First-principles data

1. O vacancy near the interface of SiO2 on the (0001) and (000-1) faces of 4H-SiC, depth 4.3 Å in a-SiO2 from interface 2 with the C face (000-1) of 4H-SiC, site with 2 Si neighbours: DFT-r2SCAN (remark: one site in one model; shallow levels aren't counted) charge state stable throughout the bandgap of 4H-SiC 0.00 e